Calculated properties

1. Pd3O4 (space group Cmmm): HSE06 density of electronic states g(E) within roughly 0.4 eV on either side of the Fermi level 0.307 states/eV per atom, highest zone-center phonon frequency of the computed cell 579.3 cm-1
2. FeNb2Ta2 (space group I4/mmm): HISS density of electronic states g(E) within roughly 0.4 eV on either side of the Fermi level 0.732 states/eV per atom, DOS spin polarization near EF -3.29 %, largest on-site spin moment 2.632 μ_B
3. PtTiGe (space group P-6m2): PBEsol density of electronic states g(E) within roughly 0.4 eV on either side of the Fermi level 0.552 states/eV per atom
4. AlHf2TaB8 (space group P6/mmm), in the unit cell of TaNb2AlB8: r2SCAN density of electronic states g(E) within roughly 0.4 eV on either side of the Fermi level 0.161 states/eV per atom